r2SCAN meta-GGA predicts that an O atom (bonded to 1 In and 2 Ga; 2.96 Å from the defect) at an O vacancy holding one H (charge -1; as H on metal; the missing O was bonded to 3 Ga; nearest metals Ga at 1.6 Å, Ga at 2.1 Å, Ga at 2.9 Å, In at 3.1 Å and In at 3.4 Å) in a-InGaO (In:Ga = 1:2) (remark: such values missed their lab check; a learned potential made the glass; metals trap two of the electrons, and in HSE06 such forms are almost never as stable as charge +1; includes a lasting rearrangement of the glass; the sign means little, as η is near 1) has a C_Q (e²qQ/h) of ¹⁷O of -3.42 MHz and a η_Q of 0.99.

HSE06 on r²SCAN geometries predicts that interstitially incorporated W in amorphous Al3O3N (charge +3, mean over cells) (remark: not checked against measurements; a learned potential made the glass; an electronic state is unsure) has a barrier for 10 Å migration out of its deepest site of 5.02 eV.

r2SCAN meta-GGA predicts that platinum dialuminide (space group Fm-3m) (fluorite-type structure, in hydrostatic tension) (remark: past the first instability in r2SCAN) has a lowest acoustic tensor eigenvalue ρv² at 12% average linear strain of 19.0 GPa.

LC-ωPBE-D3(BJ)/SMD//B3LYP-D4 predicts that the aqueous cleavage of the Ge-O bond of Ge(OH)-OGeOH (a cluster model of GeO) by HCl (3 further explicit waters, etchant at 1 mol/L, its parts already together, associative path) (remark: this method missed its lab check) has a ΔG‡(25 °C, largest rise from reactants or any earlier minimum) of 25.6 kJ mol⁻¹ and a log₁₀(k_TST/s⁻¹) per bond (25 °C, [preassociated etchant] = 1 M) of 8.3.

r²SCAN+rVV10 predicts that a Hf atom (bonded to O and 11 C, and to O of the surface) of intact adsorbed Hf(MeCp)2Me(OMe) on Ru(0001), with a quarter layer of O in hcp hollows (2×2) (coverage 0.57 per nm²) (remark: at best metastable, as a reacted form is lower) has a Hf-O bond distance of 2.24 Å, a shortest Hf-C bond distance of 2.38 Å, a longest Hf–C bond of 2.58 Å, a r(Hf_ads–O_surf) of 2.20 Å and a height z (z = 0 at the top heavy atom of the adsorbate-free surface) of 2.3 Å.

r²SCAN+rVV10 gives the etch step *OH + *OH → *O + H2O(g) (H2O forming from OH and a neighbouring OH; once the site has reacted with 2 HCl) on uncovered monoclinic ZrO2 (-111) (1.33 nm² cell) (remark: the initial surface may have a lower form) a ΔZPE of the barrier of -0.12 eV and a ZPE(separated products) − ZPE(reactants) of -0.10 eV.

rev-vdW-DF2 predicts that Co(tmeda)Cl2 adsorbed on Si-terminated CoSi2(111) precovered with 8.1 Cl per nm² (1.49 nm² cell, tmeda: tetramethylethylenediamine) (remark: the surface itself rearranges) has a net atoms-in-molecules (AIM) charge of the adsorbate of 0.40 e, a work function change upon adsorption, ΔΦ of -0.66 eV and a harmonic ν_max of the adsorbate of 3068 cm-1.

rev-vdW-DF2 predicts that the reaction AlH2(hfac)* → AlH(hfac)* + H* on Cu(111) (hfac: hexafluoroacetylacetonate) (remark: this method missed its lab check; the saddle is mainly another motion than the bond's breaking) has an apparent activation energy relative to the gas-phase reactant of -1.38 eV.

optB88-vdW//rev-vdW-DF2 predicts that the reaction MoCp(CO)2(NO)* → Mo(cyclo[CCHCHCHCH])(CO)2(NO)* + H* on Mo(110) precovered with 4.6 NH per nm² (1.75 nm² cell) (remark: the same calculation in rev-vdW-DF2 missed its lab check on clean surfaces' barriers; the barrier may be far too high, as the path may not begin at the reactant's lowest pose) has an apparent activation energy relative to the gas-phase reactant of -4.03 eV and a transition-state energy relative to that on the clean surface, both referenced to the gas phase of -0.11 eV.

HISS predicts that O_N at an interfacial N dangling bond with Si2Ga back-bonds in Si3N4 on the polar faces of GaN (1.4 Å into the amorphous Si3N4 from interface 1, the Ga face, (0001), of GaN against Si3N4) (remark: one site in one model; shallow levels aren't counted; the defect moves or rebonds away from this site; the carrier is trapped on other atoms nearby) has a thermodynamically stable charge state for E_F at the GaN valence band maximum of 1 e and a favored charge state under n-type-limit conditions, E_F = E_C of GaN of 0.00 e.

r²SCAN+rVV10 with HSE06 band edges gives a Cu_Mo center in 2H-molybdenum diselenide (in the growth that favours it most, with chemical potentials relative to the elements of -0.31 eV for Cu and -2.13 eV for Mo) (remark: the defect may not keep this charge in a larger cell; an unsure finite-size correction; not checked against measurements) a defect formation energy at the valence band maximum (q = -4) of 8.12 eV.

r2SCAN meta-GGA predicts that an O atom (bonded to 1 In, 2 Ga and 1 Zn at 1.86 to 2.22 Å) in amorphous phase of In-Ga-Zn-O with 3:2:1 cation stoichiometry (defect-free, quenched sample 4) (remark: such values missed their lab check; a learned potential made the glass) has a C_Q (e²qQ/h) of ¹⁷O of 2.53 MHz and a η_Q of 0.60.

r²SCAN molecular dynamics predicts that the recoil ejection of N from the surface of GaN(10-10) surface without adsorbates (kick along the outward normal to the N atom, which has 3 N-Ga bonds to the surface and is outermost, 0.99 nm² cell at 0 K, one trajectory after a recoil of 8.135 eV) has a strongest attractive force pulling the nitrogen atom back towards the surface of 5.65 eV/Å, a vertical distance risen by N at the point of strongest force of 1.07 Å, a trajectory angle to the surface normal upon detachment of the nitrogen of 51 degrees, a lateral KE of the ejected N as it comes clear of 0.57 eV, a kinetic energy in the slab upon escape of the nitrogen atom of 0.40 eV and a maximum slab-atom displacement d_max as the N clears the surface of 0.69 Å.

HSE06 hybrid DFT predicts that interstitial H in the near-interface region of a pseudomorphic In0.5Ga0.5As/InP(001) heterostructure (8.9 Å into the In0.5Ga0.5As from interface 1, bonded to 1 As at charge +1, bonded to 1 Ga at charge -1) (remark: one site in one model) has a net spin magnetic moment in charge state +1 of 0.00 μ_B, a length of the shortest bond formed by the H atom, with As, charge state +1 of 1.531 Å and a partial charge of the hydrogen atom from intrinsic atomic orbitals, charge state +1 of -0.04 e.

r²SCAN+rVV10 gives tetragonal (P42/nmc) HfO2 with Sr on 6.25% of the cation sites and Mo on 6.25% of the cation sites (stress-free, one quasi-random Hf28Sr2Mo2O64 cell) (remark: the tetragonal cell is distorted, and is tetragonal only on average) a mean Bader charge on Sr atoms of 1.60 e, a mean Bader charge on Hf atoms of 2.73 e, a mean Bader charge on Mo atoms of 2.82 e and a mean Bader charge on O atoms of -1.33 e.

HSE06-D3(BJ)//r²SCAN+rVV10 gives the etch step (*Ge)(*GeH)GeF2 + HCl(g) → (*GeH)GeClF2 + *GeH (HCl breaking the Ge-Ge back bond; once the site has reacted with 1 HF) on Ge(110) surface with each topmost Ge atom bonded to one H atom (1.36 nm² cell) (remark: r2SCAN+rVV10 missed its lab check on barriers) an intrinsic activation barrier (referenced to the adsorbed reactants) of 1.85 eV, a barrier height relative to the separated reactants of 1.55 eV and a reverse barrier height of 2.21 eV.

HISS + one-dimensional multiphonon theory with HSE06 coupling predicts that an As_Ga center in CuAu-type InGaAs2 (net spin 1 μB at charge +1 and 0 μB at charge 0) (remark: such values missed their lab check badly, and real capture can be far faster) has a direct NMP electron capture cross section, 300 K, charge state +1 of 1.2e-13 cm².

r²SCAN+rVV10 predicts that Au(100) + 23.8 F/nm² (adsorbed on the bare surface) (1.34 nm² cell) (remark: a rebuilt layer, which a real surface needn't reach; from a provisional projection) has an average ICOHP of the intact Au–Au back bonds before surface modification, for a lifted surface Au that binds 4 added F of -0.83 eV and an average back-bond ICOHP after modification (intact bonds to Au only, lifted surface Au coordinated to 4 added F) of -0.05 eV.

r²SCAN+rVV10 gives a C atom (in C10H14InO4; bonded to 3 H and C; one of 4 alike) of the adsorbed product of the step O-H* + In(acac)3 → O-In(acac)2* + Hacac on hydroxyl-terminated wurtzite ZnO(0001) with bridging OH at a surface density of 5.6 nm⁻² (coverage 0.92 per nm²) (remark: the slab has an unscreened polarization field; the product may have lower forms) a C-H bond distance of 1.09 Å, a length of the C–C bond of 1.51 Å and a height z (z = 0 at the top heavy atom of the adsorbate-free surface) of 3.8 Å.

r2SCAN meta-GGA gives a Zn atom (bonded to 4 O; 3.15 Å from the defect) at interstitial H (charge +1; as a hydroxyl; nearest metals Zn at 2.4 Å, Zn at 2.4 Å, Zn at 2.5 Å, Zn at 2.8 Å and Zn at 2.8 Å) in a-InZnO (In:Zn = 1:5) (remark: such values missed their lab check; a learned potential made the glass) an electric quadrupole interaction constant C_Q(⁶⁷Zn) of -26.3 MHz and a η_Q of 0.65.

PBEsol on HSE06 geometries predicts that Sn on Hf's site next to interstitial N in monoclinic HfO2 (space group P21/c) (charge +2, spin 1/2, about C1 symmetry, nucleus: Sn with 6 O at 2.03 to 2.29 Å, part of the defect, 3.3 Å from the atom with the most spin) has a ∫(ρ↑ − ρ↓) dV over the atom's Voronoi cell of 0.007 electrons.

r2SCAN meta-GGA gives an O atom (bonded to 3 In and 1 Ga; 3.88 Å from the defect) at interstitial H (charge -1; as a hydroxyl; nearest metals Ga at 2.4 Å, In at 2.4 Å, In at 2.5 Å, In at 2.7 Å and In at 3.5 Å) in amorphous In-Ga oxide (In:Ga = 3:1) (remark: such values missed their lab check; a learned potential made the glass; metals trap two of the electrons, and in HSE06 such forms are almost never as stable as charge +1; includes a lasting rearrangement of the glass) a C_Q (e²qQ/h) of ¹⁷O of -2.73 MHz and a η_Q of 0.68.

r2SCAN meta-GGA predicts that a Si_In-O_i pair in bixbyite indium oxide (charge +2, C1 symmetry, local vibrational mode: the 2nd highest of 5, mainly a stretch of O-Si) (remark: its lab check passed, but had no case like this) has a Δω_harm (²⁸Si→³⁰Si at defect Si) of -4.8 cm-1 and a change in harmonic vibrational frequency on ¹⁸O labelling of one ¹⁶O lying 1.74 Å from the Si of the defect of -24.5 cm-1.

RPBE//r²SCAN+rVV10 gives the ligand transfer F* + Zn(C2H5)2 → C2H5* + ZnF(C2H5), which hands C2H5 to a top Al atom (originally bonded to 2 O and 2 F) on (0001) surface of fluorinated α-Al2O3, 10.2 F atoms/nm² (1.37 nm² cell) (remark: not checked against measurements; the starting site has a lower form) an energy of the most stable bound state found, relative to the separated reactants of -0.24 eV and an E(separated products) − E(most strongly bound state found) of 0.81 eV.